First-principles data

compound, system, method, remark, result
clean Co(0001), "reaction CoCp(CO)2 → Co(C5H5)(CO)* + CO* (CoCp(CO)2 = dicarbonyl(cyclopentadienyl)cobalt) at a full inhibitor layer of acetylacetone (enol) (bound by Hacac → C5H7O2* + ½ H2; 2.7 per nm²), less one molecule per cell,, 10 Pa gas pressure, 1.47 nm² cell", transition-state theory on rev-vdW-DF2//r2SCAN+rVV10, "not checked against measurements; a structure isn't fully relaxed; from a constrained structure, not a true saddle; the product can fall back, so it assumes a further step that takes 1 s; with estimated vibrations", "log10 of the net rate per site in s⁻¹, ignoring competing reactions (150 °C) -3.4; log10 of the net rate per site in s⁻¹, ignoring competing reactions (250 °C) -2.7; log10 of the net rate per site in s⁻¹, ignoring competing reactions (350 °C) -2.2"
clean Ru(0001), "reaction Hf(NMe2)4 → C8H23HfN4* + H* (by C-H scission; Hf(NMe2)4 = tetrakis(dimethylamido)hafnium) at a full inhibitor layer of diethyl disulfide (bound by Et2S2 → 2 C2H5S*; 2.5 per nm²), 1.57 nm² periodic slab model", r2SCAN+rVV10, "the inhibitors move aside, over an unknown barrier", reacting C-H distance at the transition state 1.82 Å; reacting H-Ru distance at the transition state 1.73 Å; reacting C-Ru distance at the transition state 2.66 Å
"clean NiSi(010) facet (space group No. 62 in the Pnma setting, shortest lattice vector b)", "reaction Mo(CO)6 → Mo(CO)5* + CO*, 1.13 nm² periodic slab model", RPBE//r2SCAN+rVV10, not checked against measurements; the slab has a lower form, reaction energy (from the separated reactants to the adsorbed products) -0.08 eV
"hydroxylated monoclinic ZrO2(-111), with 4.5 bridging OH per nm²", "reaction [C2H3O2]* + HfCl4 → Cl* + [C2H3O2]HfCl3* at a full inhibitor layer of acetic acid (bound by AcOH + OH* → C2H3O2* + H2O; 4.5 per nm²), less one molecule per cell,, 1.33 nm² cell, gas at 10 Pa", transition-state theory on HSE06-D3(BJ)//r2SCAN+rVV10, not checked against measurements; a higher saddle may lie on the way; an unconfirmed saddle; with estimated vibrations, "Arrhenius activation energy of the reaction from the adsorbed state (250 °C) 0.26 eV; log10 of the rate constant of the reaction from the adsorbed state in s⁻¹ (250 °C) 10.6; log10 of the forward rate per site in s⁻¹, ignoring the reverse reaction (250 °C) 4.1"
clean Cu(100), "reaction MoCl5 → MoCl4* + Cl* at a full inhibitor layer of butanethiol (bound by BuSH → C4H9S* + ½ H2; 5.9 per nm²), 10 Pa gas pressure, 1.01 nm² cell", transition-state theory on optB88-vdW//r2SCAN+rVV10, "not checked against measurements; a product has no bond to the surface, and might desorb; an unconfirmed saddle; each molecule is taken to wait as the bound ion; the adsorbed precursor is ionized, so this holds only at about one per cell; the product can fall back, so it assumes a further step that takes 1 s; with estimated vibrations", "log10 of the net rate per site in s⁻¹, ignoring competing reactions (250 °C) -8.6; log10 of the net rate per site in s⁻¹, ignoring competing reactions (400 °C) -8.7; log10 of the net rate per site in s⁻¹, ignoring competing reactions (550 °C) -9.5"
"amorphous Si₃N₄ film surface with NH₂ and NH site densities of 4.3 and 4.3 nm⁻², respectively", "bis(ethylcyclopentadienyl)ruthenium adsorbed on a full inhibitor layer of pinacolborane (bound by HBpin + H* → BC6H12O2* + H2; 1.7 per nm²), 1.16 nm² periodic slab model", transition-state theory on optB88-vdW//r2SCAN+rVV10, not checked against measurements; one patch of a glass that a learned potential made; the slab has a lower form; with estimated vibrations, Arrhenius activation energy of molecular desorption (250 °C) 0.87 eV; log10 of the rate constant of molecular desorption in s⁻¹ (150 °C) 7.8; log10 of the rate constant of molecular desorption in s⁻¹ (250 °C) 9.8; log10 of the rate constant of molecular desorption in s⁻¹ (350 °C) 11.2
Si(100)(2×1) saturated with one NH₂/H pair per dimer (all NH₂ on one side of the row), "(cyclopentadienyl)tris(dimethylamido)hafnium adsorbed, 1.18 nm² periodic slab model", r2SCAN+rVV10, -, shortest distance from the molecule's N to the surface's H 2.24 Å
"W native oxide, modeled as a-WO₃ with 4.1 OH/nm²", "reaction O-[C5H13O2Si]* + MoO2Cl2 → O-MoOCl2(O[C5H13O2Si])* at a full inhibitor layer of trimethoxy(propyl)silane (bound by Si(nPr)(OMe)3 + H* → SiC5H13O2* + CH4O; 2.0 per nm²), less one molecule per cell,, 10 Pa gas pressure, 1.46 nm² cell", transition-state theory on ωB97M-V//r2SCAN+rVV10, "not checked against measurements; from a constrained structure, not a true saddle; one patch of a glass that a learned potential made; with estimated vibrations", log10 of the rate constant of the reaction from the adsorbed state in s⁻¹ (400 °C) -1.3
"SiOCH model surface of methylated a-SiO₂ (2.8 Si-CH₃/nm², 1.4 OH/nm²)", "reaction C3H9Si* + HNMe2 → C5H15NSi + H* (HNMe2 = dimethylamine) at a full inhibitor layer of (dimethylamino)trimethylsilane (bound by SiMe3(NMe2) + H* → SiC3H9* + C2H7N; 0.7 per nm²), 1.45 nm² periodic slab model", HSE06-D3(BJ)//r2SCAN+rVV10, r2SCAN+rVV10 missed its lab check on layers' densities and losses; a higher saddle may lie on the way; one patch of a glass that a learned potential made; the slab may have a lower form, activation barrier (from the adsorbed state) 1.18 eV; transition-state energy (relative to the separated reactants) 0.80 eV
amorphous Al₂O₃ with 7.2×10¹⁴ OH/cm², "reaction O-H* + MoO2Cl2 → O-MoO2Cl* + HCl at a full inhibitor layer of butylsilane (bound by SiH3(nBu) + H* → SiC4H11* + H2; 2.7 per nm²), less one molecule per cell,, 1.11 nm² periodic slab model", HSE06-D3(BJ)//r2SCAN+rVV10, not checked against measurements; a higher saddle may lie on the way; an unconfirmed saddle; one patch of a glass that a learned potential made; the slab has a lower form, transition-state energy (relative to the separated reactants) -0.41 eV; activation barrier (from the adsorbed state) 0.50 eV
bare W(110), "reaction Ta(NtBu)(NMe2)3 → Ta(NtBu)(NMe2)2* + NMe2* (Ta(NtBu)(NMe2)3 = (tert-butylimido)tris(dimethylamido)tantalum) at a full inhibitor layer of butanethiol (bound by BuSH → C4H9S* + ½ H2; 6.1 per nm²), 1.48 nm² cell, gas at 10 Pa", transition-state theory on r2SCAN+rVV10, "not checked against measurements; from a constrained structure, not a true saddle; with estimated vibrations", log10 of the prefactor of the reaction from the adsorbed state in s⁻¹ (250 °C) 9.1; log10 of the rate constant of the reaction from the adsorbed state in s⁻¹ (250 °C) -76.6
"TiN (100), bare", "reaction CCTBA → Co2(CO)6* + C6H10* (CCTBA = dicobalt hexacarbonyl tert-butylacetylene) at a full inhibitor layer of butanethiol (bound by BuSH → C4H9S* + ½ H2; 5.6 per nm²), 10 Pa gas pressure, 1.78 nm² cell", transition-state theory on r2SCAN+rVV10, "not checked against measurements; a structure isn't fully relaxed; a surface atom is drawn up, over an unknown barrier; from a constrained structure, not a true saddle; its electronic state is in doubt; the reference layer relaxed to a lower form; with estimated vibrations", log10 of the prefactor of the reaction from the adsorbed state in s⁻¹ (250 °C) 12.9; log10 of the rate constant of the reaction from the adsorbed state in s⁻¹ (250 °C) -53.5
wurtzite ZnO(0001) surface hydroxylated with 5.6 OH/nm² at bridging sites, "bis(ethylcyclopentadienyl)ruthenium adsorbed on a full inhibitor layer of butanethiol (bound by BuSH + OH* → C4H9S* + H2O; 5.5 per nm²), less one molecule per cell,, 1.44 nm² periodic slab model", r2SCAN+rVV10, the polar slab has an unscreened field, shortest distance from the molecule's Ru to an inhibitor's H 3.07 Å; height of the precursor's Ru above the undisturbed layer's top heavy atom 2.5 Å; net Bader charge of the adsorbed molecule 0.02 e
amorphous HfO₂ with 6.7×10¹⁴ OH/cm², "reaction [C4H9S]* + ZrCp(NMe2)3 → NMe2* + [C4H9S]Zr(C5H5)(NMe2)2 (ZrCp(NMe2)3 = (cyclopentadienyl)tris(dimethylamido)zirconium) at a full inhibitor layer of butanethiol (bound by BuSH + OH* → C4H9S* + H2O; 3.3 per nm²), less one molecule per cell,, 1.19 nm² periodic slab model", ωB97M-V//r2SCAN+rVV10, not checked against measurements; in the adsorbed product the ligand only bridges to the surface; one patch of a glass that a learned potential made, reaction energy (from the separated reactants to the adsorbed products) -0.76 eV
bare Cu(111) versus α-cristobalite SiO2(101) with 4.9 NH2 per nm², "initial uptake of (cyclopentadienyl)tris(dimethylamido)hafnium with no inhibitor, precursor partial pressure 10 Pa", transition-state theory on rev-vdW-DF2//r2SCAN+rVV10 (no better than guessing on published processes), "this method missed its lab check on sticking probabilities; first steps on ideal surfaces, not a film's selectivity; the slab has a lower form; this approach missed its lab check on selectivity; uptake on Cu(111) may be too high", log10 of the uptake rate on Cu(111) over that on aminated cristobalite (150 °C) 4.7; log10 of the uptake rate on Cu(111) over that on aminated cristobalite (250 °C) 4.1; log10 of the uptake rate on Cu(111) over that on aminated cristobalite (350 °C) 3.7
hydroxyl-covered hexagonal La₂O₃(0001) (OH coverage 10.0 nm⁻²), "reaction HfCl4 → HfCl3* + Cl* at a full inhibitor layer of aniline (bound by aniline + OH* → C6H6N* + H2O; 3.3 per nm²), less one molecule per cell,, 10 Pa gas pressure, 1.20 nm² cell", transition-state theory on ωB97M-V//r2SCAN+rVV10, "not checked against measurements; from a constrained structure, not a true saddle; the inhibitors move aside, over an unknown barrier; the slab has a lower form; the surface has many forms, and lower ones may exist; with estimated vibrations", log10 of the rate constant of the reaction from the adsorbed state in s⁻¹ (250 °C) 9.3